With GGA-PBEsol, we obtain for MnFeIn4O8 (space group F-43m) (+2% (001) biaxial strain, out-of-plane dimension fixed) (remark: not the ground state; doubtful) an electronic DOS in a window of about ±0.4 eV centered on the Fermi energy of 0.235 states/eV per atom and a spin polarization near the Fermi level of -90.09 %.
With PW91, we obtain for MnCoNi2 (space group Pmmm) (uniaxial strain ε = -0.5% along [001]) an electronic DOS in a window of about ±0.4 eV centered on the Fermi energy of 1.189 states/eV per atom and a highest spin moment of any atom of 2.859 μB.
With GGA-PBE, we obtain for CoRh2CuAl8 (space group Cmmm) (biaxially strained by -1% in the (100) plane) an electronic DOS in a window of about ±0.4 eV centered on the Fermi energy of 0.420 states/eV per atom, a ΔE vs. the undeformed cell of 2.386 meV/atom and a mean in-plane stress (negative in compression) of -2.292 GPa.
With PBE+D3(BJ), we obtain for SnSTe (space group P3m1) (uniaxial strain ε = +3% along [0001]) an electronic DOS in a window of about ±0.4 eV centered on the Fermi energy of 0.397 states/eV per atom, a ΔE vs. the undeformed cell of 1.540 meV/atom and a uniaxial stress (tension positive) of 0.642 GPa.
Calculations on ordered WSe0.75Te1.25 (space group Pm) with optB88-vdW yield an electronic DOS in a window of about ±0.4 eV centered on the Fermi energy of 0.258 states/eV per atom.
With PBE+D3(BJ), we obtain for Ag2Au7Sn3 (space group P3m1) an electronic DOS in a window of about ±0.4 eV centered on the Fermi energy of 0.246 states/eV per atom.
Calculations on Zr3Nb3CN5 (space group Cm) (with the lattice vectors of Ta3Nb3CN5) with GGA-PBEsol yield an electronic DOS in a window of about ±0.4 eV centered on the Fermi energy of 0.345 states/eV per atom.
With LDA, we obtain for Li6FeCl8 Suzuki phase (remark: doubtful) an electronic DOS in a window of about ±0.4 eV centered on the Fermi energy of 0.255 states/eV per atom and a spin polarization near the Fermi level of -99.24 %.